At the MACE-MPA-0 (machine-learned potential) level, a neutral Rh vacancy (site 2 of 2) in Rh3Pt in I4/mmm (32-atom cell, Pt-rich) shows a formation energy E_f of 1.4 eV.

According to MS1, the BeHgTe3Zn(010) surface in Imm2 (t_film = 8.5 Å) (remark: doubtful: it includes the strain energy of another functional's geometry) has a surface energy of 0.2 J/m².

According to DFT (PBEsol), a neutral silicon antisite on the tungsten site in CoSi2WZr in I-4m2 (25 atoms per supercell) has a density of states N(E) averaged over approximately EF ± 0.4 eV of 0.779 states/eV per atom, a spin polarisation near the Fermi level of -8.57 %, a net spin magnetisation per cell of 2.996 μ_B and a maximum atom-resolved spin moment of 1.464 μ_B.

According to PET-MAD-S 1.6+D3(BJ) (machine-learned potential), a sheet of ReSTe in P-1 (3 layers) has a cleavage energy of 0.3 J/m².

At the r²SCAN+D3(BJ)-ATM+SOC level, the CSnV2 MAX phase(11-20) surface (t_film = 7.7 Å) shows a density of states N(E) averaged over approximately EF ± 0.2 eV of 0.772 states/eV per atom.

According to HISS, the BeMgTe4Zn2(11-20) surface in P3m1 (t_film = 8.5 Å) has a theoretical smallest direct gap of 3.537 eV.

At the r2SCAN meta-GGA level, the NiRu2Sc3Sn3(10-10) surface in P-62m (t_film = 19.2 Å) shows a surface energy of 1.6 J/m².

At the HSEsol level, NZn3Zr3 in Fd-3m shows a density of states N(E) averaged over approximately EF ± 0.4 eV of 0.514 states/eV per atom.